Computed values

- (111) face of bare aluminum, ordered monolayer of the carboxylic acid C9H18O2 (R-COOH → RCOO* + ½ H2, R = octyl), 4.15 molecules per square nanometre, with 2 in the computational cell: optB88-vdW on rev-vdW-DF2 geometries (remark: not checked against measurements; a thicker slab binds a little more weakly) ΔE_rxn per molecule (vs uncoated surface + gas, negative if favourable) -2.78 eV
- 4H-SiC (P63mc), Al on Si's site next to O on C's site, 4H polytype, charge 0, spin 1/2, on the hexagonal site of C and the quasi-cubic site of Si, about C1 symmetry, nucleus: Si with 3 C at 1.85 to 1.86 Å, with the most spin: PBEsol on HSE06 geometries net spin within the atom's Voronoi cell 0.370 electrons
- the gas-phase ligand exchange Cu(dmap)2 + Al(CH3)3 → Cu(dmap)(CH3) + Al(dmap)(CH3)2, dmap: 1-dimethylamino-2-propoxide: ωB97M-V//ωB97X-D3(BJ) (remark: not checked against measurements) enthalpy barrier at 298 K with respect to the free reactants on the doublet potential energy surface -61.8 kJ/mol
- Cd substitutional at the W site of freestanding single-layer 2H-WS₂: r2SCAN+rVV10+SOC (remark: such values missed their lab check) trap level E_t − E_v (0/+1) -0.04 eV, trap depth E_c − E_t (0/+1) 1.75 eV, vacuum-aligned ε(+1/0) -5.76 eV, trap level E_t − E_v (−1/0) 0.94 eV, trap depth E_c − E_t (−1/0) 0.77 eV, vacuum-aligned ε(0/-1) -4.78 eV
- a-GaZnO (Ga:Zn = 1:1), O atom (bonded to 2 Ga and 1 Zn at 1.79 to 2.03 Å), quenched structure 3, no defects: HSE06 on r2SCAN geometries (remark: such values missed their lab check; a learned potential made the glass) ¹⁷O quadrupolar coupling constant C_Q -4.50 MHz
- the aqueous cleavage of the In-N bond of In(NH2)2(NH3)-NHIn(NH2)2(NH3) (a cluster model of InN) by H2O2 (keeping its O-O bond), 3 further explicit waters, etchant at 1 mol/L, a path on which the metal first binds the new group: ωB97M-V/SMD//B3LYP-D4 (remark: this method missed its lab check; includes the metal's uptake of water; the metal may hold too few waters; forms with a further bridge, which can be much lower, were left out) ΔG of the reactant complex vs. separated reactants (25 °C) -197.3 kJ/mol, ΔG‡(TS1) vs. separated reactants (In–O formation, 25 °C) -183.8 kJ/mol, Gibbs free energy of the intermediate (bond intact, new non-water ligand on the metal) relative to the separated reactants at 25 °C -214.9 kJ/mol, ΔG_TS2 relative to the free reactants (In-N breaking, T = 25 °C) -169.4 kJ/mol, Gibbs free energy of the product complex relative to the separated reactants at 25 °C -193.2 kJ/mol
- Si-O bond breaking by F⁻(aq) in SiO₂ modeled as a Si(OSiH₃)F₂-OSiH₃ cluster, 4 additional explicit H₂O, etchant at 1 mol L⁻¹, alternative pathway (associative) rather than the lowest found: ωB97M-V/C-PCM//B3LYP-D4 (remark: this method missed its lab check) activation free energy at 25 °C (largest rise from the reactants or any earlier minimum) 50.0 kJ/mol
- Si-Si bond cleavage in Si(SiH₃)(OH)₂-SiH₃ (a cluster model of silicon) by HF in aqueous solution, no further explicit waters, etchant at 1 mol/L, direct path with no adduct: ωB97M-V/C-PCM//B3LYP-D4 (remark: this method missed its lab check) ΔG of the reactant complex vs. separated reactants (25 °C) 4.5 kJ/mol, ΔG_TS (relative to separated reactants, Si-F formation, Si-Si cleavage, H transfer, T = 25 °C) 154.5 kJ/mol, Gibbs free energy of the product complex relative to the separated reactants at 25 °C -136.0 kJ/mol
- the reaction Ir(CH2CHCH2)(CO)3* → Ir(CO)3* + CH2CHCH2* on Ir(211) precovered with 5.5 H per nm², 1.82 nm² cell: optB88-vdW//rev-vdW-DF2 (remark: the same calculation in rev-vdW-DF2 missed its lab check on clean surfaces' barriers; an adsorbed state may be short-lived; it may split as it lands; the barrier may be far too high, as the path may not begin at the reactant's lowest pose) activation energy (E_a) relative to the adsorbed reactant state 0.47 eV
- CrF₃(011̄2) (5-fold-coordinated site), reaction Cr* + F* + Hhfac(g) → Cr(hfac)* + HF(g) at a top Cr atom (originally bonded to 5 F), periodic surface cell, 1.27 nm² in area: rev-vdW-DF2//r2SCAN+rVV10 (remark: not checked against measurements; its electronic state is in doubt) reaction energy for uptake of the ligand -1.24 eV
- (110) surface of germanium with every outermost atom terminated by a single hydrogen atom, etch step (*Ge)Ge(OH)3 + H2O(g) → *GeH + Ge(OH)4(g) (H2O breaking the last Ge-Ge back bond; once the site has reacted with 2 H2O), simulation box with 1.36 nm² in-plane area: HSE06-D3(BJ)//r2SCAN+rVV10 (remark: its k-points omit Γ, so the gap may be too wide; may include the relief of strain in an etched pit; other bonds change too) theoretical thin-slab band gap including surface states after the reaction step and removal of any gaseous product 2.52 eV, E_HOMO − E_vac of the slab (after the step, any gaseous product desorbed) -5.18 eV, lowest unoccupied energy level of the slab relative to vacuum after the reaction step and removal of any gaseous product -2.66 eV
- homogeneous gas reaction in which VCl₄ and Al(C₂H₅)₃ swap ligands to yield V(C₂H₅)Cl₃ and Al(C₂H₅)₂Cl: ωB97M-V//ωB97X-D3(BJ) Eckart tunnelling factor κ at 100 °C for the highest TS 1, Eckart tunnelling factor κ at 200 °C for the highest TS 1, Eckart tunnelling factor κ at 300 °C for the highest TS 1, Eckart tunnelling factor κ at 400 °C for the highest TS 1